Calculated properties

formula, space group, system, method, remark, result
MgO, Fm-3m, vacancy of O next to interstitial H, r2SCAN meta-GGA, the atom fills the vacancy, E_bind for Vac_{O}^× + H_{i}^• ⇌ (Vac_{O}–H_{i})^• (positive means attraction) 4.23 eV
(0001)-oriented RhPdO2 surface, R-3m, "O-terminated, with Rh beneath", r2SCAN meta-GGA, -, electron work function 7.17 eV
silver fluoride (AgF), P63/mmc, "(10-10) facet, Ag-terminated, with 2 F beneath", r2SCAN meta-GGA, -, electron work function 5.33 eV
α-quartz germanium dioxide, -, "interstitial carbon (C_{i}) diffusion, q = +4", RPA+ on HSE06's orbitals, "r2SCAN's barrier changed by +0.40 eV from the smaller supercell to the larger, so it may not be converged in the cell's size; In r2SCAN a form with the displaced host atom further from the guest, or the host further rearranged, lies up to 0.3 eV below the lowest compact form; r2SCAN's value in the smaller cell, where this and the later corrections are taken, differs from the larger cell's by 0.40 eV; this method missed its lab check", barrier to long-range migration in 3D 1.51 eV
baddeleyite (zirconia), -, "vacant oxygen site (VO), 4e site (0.43, 0.17, 0.66)", DD-RSH-CAM, further charges may be stable, free-to-bound emission linewidth at 300 K (hole capture in charge state +1) 0.67 eV
(0001)-oriented Ba3RhC3N3 surface, P63/m, "Ba3RhC3N3-terminated, with Ba3RhC3N3 beneath", r2SCAN meta-GGA, -, electron work function 2.00 eV
(10-1)-oriented Y6AsP2Te3 surface, C2/m, "terminated by 3 Y, with AsP2Te3 beneath", r²SCAN+rVV10, -, change in distance of the outermost Y atoms from the slab midplane on relaxation -0.24 Å
4H-SiC, P63mc, O on C's site next to S on C's site, r2SCAN meta-GGA, O_C–S_C(+4) may not be converged, metastable E(4+/3+) - E_VBM 0.62 eV
benitoite-type BaSi4O9, -, hydrogen in an interstitial position (H_{i}), DD-RSH-CAM, -, E(+/-) - E_VBM 6.03 eV; E_CBM - E(+/-) 2.47 eV
Mo2MnB2, P4/mbm, "(100) surface, ending in Mn over B and, on the other side, ending in B over Mo", r2SCAN meta-GGA, -, mean surface excess energy per unit area 3.18 J/m^2; mean direction-averaged surface stress (tensile positive) 2.8 N/m
(110)-oriented chalcopyrite silver gallium selenide surface, -, "Se-terminated, with AgGa beneath", r²SCAN+rVV10, -, mean tensile surface stress (τ_11 + τ_22)/2 0.8 N/m
MoSi2-type PdZr2, I4/mmm, "neutral vacant palladium site (VPd), in the palladium-rich limit", r2SCAN meta-GGA, -, formation energy before geometry optimization 2.31 eV; change in total magnetization 0.0 Bohr magnetons
(103)-oriented Ni2MgO3 surface, Immm, "Ni2MgO3-terminated, with Ni2MgO3 beneath", r²SCAN+U, -, change in distance of the outermost Ni atoms from the slab midplane on relaxation -0.04 Å; change in distance of the outermost O atoms from the slab midplane on relaxation 0.00 Å; change in distance of the outermost Mg atoms from the slab midplane on relaxation -0.03 Å
alpha-alumina, -, carbon–chlorine defect pair (CAl–ClO), r2SCAN meta-GGA, C_Al–Cl_O(-2) can rearrange into a lower defect; C_Al–Cl_O(-2) has rearranged away from the named sites; C_Al–Cl_O can rearrange into a lower defect, metastable E(-/2-) - E_VBM 4.52 eV
CaBa2Te3, P-3m1, vacant calcium site (VCa), r²SCAN+rVV10 with HSE06 band edges, -, luminescence band width at 300 K for capture of an electron by the defect with charge +2 0.45 eV
CuAu-ordered copper indium sulfide, P-4m2, "vacant copper site (VCu), under the most favorable growth conditions for the defect", r²SCAN with HSE06 band edges, -, formation energy with the Fermi level at midgap 0.28 eV
MnFeCuGe2, Pmma, "(101) surface, ending in Ge over MnCu and, on the other side, ending in Ge over Fe", r2SCAN meta-GGA, -, mean surface excess energy per unit area 1.27 J/m^2; mean direction-averaged surface stress (tensile positive) 1.4 N/m
hexagonal lanthanum oxide, -, "interstitial gold (Au_{i}) diffusion, q = +1", RPA+ on HSE06's orbitals, this method missed its lab check, hopping barrier within the (0 0 1) plane 0.34 eV
(010)-oriented W3U2Si4 surface, P21/c, "UW-terminated, with Si beneath", r2SCAN meta-GGA, -, electron work function 3.15 eV
(001)-oriented VBa2O4 surface, P21/c, "Ba-terminated, with O beneath, from the bulk band edges", r²SCAN+U, "The ionisation energy lies outside the usual range, so it may be wrong", VBM depth below vacuum 1.53 eV
cubic yttrium oxide, -, germanium–germanium defect pair (GeY–GeY), r2SCAN meta-GGA, -, metastable E(2+/+) - E_VBM 3.05 eV; metastable E(+/0) - E_VBM 2.13 eV; metastable E(0/-) - E_VBM 3.78 eV; metastable E(-/2-) - E_VBM 2.96 eV; metastable E(2-/3-) - E_VBM 4.43 eV
(100)-oriented pyrite-type platinum diantimonide surface, -, "Sb-terminated, with Pt beneath", r2SCAN meta-GGA, -, electron work function 4.71 eV
defect chalcopyrite zinc thiogallate, I-4, "sulfur-on-gallium antisite defect (SGa), Wyckoff position 2c at (0, 0.5, 0.25)", r²SCAN with HSE06 band edges, further charges may be stable, E(-/2-) - E_VBM 2.89 eV; E_CBM - E(-/2-) 0.65 eV; E(2-/3-) - E_VBM 3.00 eV; E_CBM - E(2-/3-) 0.54 eV
L12 Pt3Ti, -, Y at infinite dilution, r2SCAN meta-GGA, it replaces Ti; with a chemical potential of -3.2 eV for the replaced atom, solution energy relative to the elemental solute -3.88 eV
Sr3CaHf4O12, Pm, "Li on Sr's site, site 1a at 0.48 0 0.51", r²SCAN with HSE06 band edges, -, E(0/-) - E_VBM 0.86 eV; E_CBM - E(0/-) 5.05 eV
Sn2Be2As3P, C2, "neutral vacant tin site (VSn), in the tin-rich limit", r2SCAN meta-GGA, ends as As on Sn's site beside a vacancy of As, formation energy E_f 2.21 eV
Bi2Sr2O2Se3, C2/m, "nitrogen-for-selenium substitution (NSe), 2a site at (0, 0, 0)", HSE06 hybrid DFT, -, E(+/-) - E_VBM 0.28 eV; E_CBM - E(+/-) 1.41 eV
V2B3, Cmcm, dilute oxygen-for-boron substitution (O_{B}), r2SCAN meta-GGA, with a chemical potential of -0.4 eV for the replaced atom, solution energy relative to the elemental solute -0.32 eV
aluminum vanadate (AlVO4), P-1, -, r2SCAN meta-GGA, -, atomic volume 11.8 Å^3/atom
AlF3, P4/nmm, "Si on Al's site, site 2c at 0.25 0.25 0.09", HSE06 hybrid DFT, -, E(+/-) - E_VBM 7.89 eV; E_CBM - E(+/-) 2.13 eV
SnPtCa2O6, P21/c, "lanthanum-for-calcium substitution (LaCa), under the most favorable growth conditions for the defect", r²SCAN with HSE06 band edges, further charges may be stable, formation energy at the VBM for charge state +1 -0.99 eV; formation energy at the VBM for charge state 0 1.27 eV
ScMg0.733Al0.267, Pm-3m, random alloy, r2SCAN meta-GGA, -, mixing energy -14.3 meV per atom; mixing enthalpy interaction parameter -0.146 eV per shared site; density 2.64 g/cm³; relative volume of mixing ΔV_mix/V_Vegard -0.5 %